trigonal Cs3Br2I in P-3m1, no. 164 by SevenNet-0 (machine-learned potential) => elastic constant C44 6.79 GPa, Poisson's ratio (Hill average) 0.390, longitudinal speed of sound in a polycrystal 2.035 km/s, transverse speed of sound in a polycrystal 0.863 km/s, elastic Debye temperature 77.19 K
Nb4Ag3 in P6/mmm by MACE-MPA-0 (machine-learned potential) => elastic constant C44 29.47 GPa, Poisson's ratio (Hill average) 0.369, longitudinal speed of sound in a polycrystal 4.500 km/s, transverse speed of sound in a polycrystal 2.052 km/s, elastic Debye temperature 263.6 K